Computed values

When a free-standing (010) film of 6 cation layers cut from polar orthorhombic (Pca21) HfO2 (polar axis c, 2×1 cell, bare) is calculated with r2SCAN+rVV10 (remark: not checked against measurements; the k-mesh can miss a band edge), the ionization energy of the surface with the higher vacuum level is 8.13 eV, the ionization energy of the surface with the lower vacuum level is 8.10 eV, the electron affinity (EA) at the higher-vacuum-level face is 3.77 eV, the electron affinity relative to the lower of the film's two vacuum levels is 3.74 eV and the calculated Eg (counting any surface states) is 4.36 eV.
We ran one-shot HSE06 on r2SCAN+rVV10 orbitals and geometries on a vacuum-separated ZrO2 (001) slab containing 6 cation layers and constructed from the monoclinic structure (space group P21/c) (adsorbate density 1 H2O/27 Å² on each face) (remark: this method missed its lab check; sensitive to the arrangement of H; the k-mesh can miss a band edge) and found that its E_vac − E_VBM(bulk) averaged over both surfaces is 7.80 eV.
We ran r2SCAN+rVV10 on a free-standing (0001) film of 2 cation layers cut from hexagonal (P-3m1) La2O3 (pristine surface, indexed using lattice parameters 3.9, 3.9 and 6.1 Å) (remark: not checked against measurements; the k-mesh can miss a band edge) and found that its IP (average of both sides) is 5.82 eV, its electron affinity referenced to the mean vacuum level of the two surfaces is 1.46 eV and its calculated Eg (counting any surface states) is 4.36 eV.
We ran one-shot HSE06 on r2SCAN+rVV10 orbitals and geometries on a free-standing (110) film of 6 cation layers cut from tetragonal (P42/nmc) Hf0.5Zr0.5O2 (indexed on a 3.6 × 3.6 × 5.2 Å cell, Hf and Zr in alternate planes, with 2 HF taken up on each face per 26 Å² cell) (remark: this method missed its lab check; it may have no barrier to the lower form; sensitive to the arrangement of H; only metastable; the k-mesh can miss a band edge) and found that its E_vac − E_VBM(bulk) averaged over both surfaces is 8.25 eV.
When free-standing rs-GaN(100) (bulk space group Fm-3m, thickness of 8 cation layers) (pristine surface) is calculated with one-shot HSE06 on r2SCAN+rVV10 orbitals and geometries (remark: not checked against measurements; the k-mesh can miss a band edge), the IP (average of both sides) is 5.28 eV, the electron affinity referenced to the mean vacuum level of the two surfaces is 4.00 eV and the calculated Eg (counting any surface states) is 1.29 eV.
We ran one-shot HSE06 on r2SCAN+rVV10 orbitals and geometries on a freestanding (001)-oriented film of θ-phase Al2O3 (C2/m, 6 cation layers thick) (Miller indices referred to a 11.8 × 2.9 × 5.6 Å cell, 2×1 surface cell, 2 H2O adsorbed per 34 Å² cell on each surface) (remark: this method missed its lab check; sensitive to the arrangement of H; the k-mesh can miss a band edge) and found that its E_vac − E_VBM(bulk) averaged over both surfaces is 7.79 eV.
When a free-standing brookite TiO2 nanosheet with (001) faces and 3 cation layers (pristine surface, indexed using lattice parameters 9.2, 5.4 and 5.1 Å) is calculated with r2SCAN+rVV10 (remark: not checked against measurements; it may have no barrier to the lower form; only metastable; the k-mesh can miss a band edge), the IP (average of both sides) is 6.91 eV, the electron affinity referenced to the mean vacuum level of the two surfaces is 4.63 eV and the calculated Eg (counting any surface states) is 2.27 eV.
We ran r2SCAN+rVV10 on an unsupported w-AlN(11-20) film (P6_3mc, 5 cation layers) (pristine surface) (remark: not checked against measurements; the k-mesh can miss a band edge) and found that its IP (average of both sides) is 5.87 eV, its electron affinity referenced to the mean vacuum level of the two surfaces is 2.62 eV and its calculated Eg (counting any surface states) is 3.25 eV.